With rVV10, we obtain for ZrRuBr6 (P31m) a bulk modulus of 18 GPa. With HSE06, we obtain for Lu2Ac2Te5S (Cm, monoclinic) a calculated smallest direct gap of 1.340 eV.